Computed values

- ZrSeS (Cm): optB88-vdW (remark: doubtful: it includes the strain energy of another functional's geometry) ΔE_f -1.58 eV/atom